Computed values

When O2 adsorbed on Rh(100) is calculated with detailed balance with unit sticking on r2SCAN+rVV10//rev-vdW-DF2 (remark: the same calculation in rev-vdW-DF2 missed its lab check on binding energies), the lg(k_des/s⁻¹) at T = 200 °C is -3.3, the lg(k_des/s⁻¹) at T = 300 °C is 0.1 and the lg(k_des/s⁻¹) at T = 400 °C is 2.4.